We ran r2SCAN+rVV10 on monoclinic SmErIn₂Se₄ in #10 and found that its electron effective mass along a is 0.37 m_e, its effective electron mass in the b direction is 0.67 m_e and its effective mass of electrons along the ab-plane normal is 5.7 m_e.